Calculated properties

low-density amorphous InGaZnO4 (5.24 g/cm³), O atom (bonded to 1 In, 1 Ga and 1 Zn at 1.83 to 2.05 Å), defect-free, quenched sample 3 by r²SCAN with semicore states (remark: such values missed their lab check; a learned potential made the glass) -> ¹⁷O quadrupolar coupling constant C_Q 4.91 MHz